DFT results

Compound  Space group  Case  Theory  Remark  Surface energy γ [J/m2]  measured
(11-20) CuPt-ordered Ga0.5Al0.5As surface  -  film thickness 10.0 Å  PBEsol  -  0.77  -
(11-20) δ-tungsten mononitride surface  P-6m2  film thickness 8.6 Å  r²SCAN  -  1.81  -
(100) ordered Sn0.5Si0.5O2 surface  C2  film thickness 5.0 Å  PBEsol  doubtful: it includes the strain energy of another functional's geometry  1.27  -
(0001) 4H-metallic silver surface  -  film thickness 16.3 Å  revPBE  doubtful: it includes the strain energy of another functional's geometry  0.59  Ag (Fm-3m): mean surface energy = 1.14 J/m² (crystal-vapor)
(100) marcasite-type iron diselenide surface  Pnnm  film thickness 7.1 Å  WC  doubtful: it includes the strain energy of another functional's geometry  1.72  -
Hf3TiO8  Immm  (010) surface, 10.0 Å film  LDA  -  1.36  -
(110) Si4TaTi surface  F222  film thickness 6.2 Å  r2SCAN+rVV10  doubtful: it includes the strain energy of another functional's geometry  2.81  -
(11-20) ordered AlP0.5Sb0.5 surface  P3m1  film thickness 10.2 Å  PET-OMat-S (machine-learned potential)  -  0.45  -